Computed values

We ran r2SCAN+rVV10 on the (110) surface plane of Tm2MgSe4 spinel (half a plane of Tm termination above Se) and found that its surface energy σ is 1.06 J m⁻².
We ran r2SCAN+rVV10 on the (100) surface of ZnIn2Te4 [I-4] (ending in Te over Te and ZnIn2) and found that its surface energy σ is 0.51 J m⁻².
We ran r2SCAN on the (110) surface of Cu3Si [Pm-3m] (ending in half a plane of Cu over CuSi) and found that its surface energy σ is 1.51 J m⁻².
We ran r2SCAN on the (001) surface plane of monoclinic BaIrO3 (barium iridium oxide) [C2/c] (half a plane of Ir termination above O) and found that its surface energy σ is 1.00 J m⁻².
We ran r2SCAN on the (110) surface plane of orthorhombic YZr3N4 (yttrium zirconium nitride) [Cmmm] (half a plane of YZr termination above 2 N) and found that its surface energy σ is 2.54 J m⁻².
We ran r2SCAN on the (021) surface plane of orthorhombic Ba2Au3 intermetallic [Cmcm] (BaAu termination above Au) and found that its surface energy σ is 0.66 J m⁻².
When the (100) surface of alpha-SnSe [Pnma] (ending in Sn over Se) is calculated with r2SCAN+rVV10, the surface energy σ is 0.27 J m⁻².
When the (22-1) surface plane of monoclinic KYW2O8 (half a plane of O termination above O, KWO, half a plane of O and YO) is calculated with r2SCAN, the surface energy σ is 0.75 J m⁻².